First-principles data

- second transition state in the aqueous cleavage of the In-O bond of In(OH)2(H2O)-OSi(OH)3 (a cluster model of a silicate of In) by H2O2 (keeping its O-O bond), 3 further explicit waters, etchant at 1 mol/L, a path on which the metal first binds the new group; at this point: 2 H transfers: B3LYP-D4/C-PCM In–O distance to the leaving group 2.140 Å, absolute value of the imaginary frequency 1204 cm⁻¹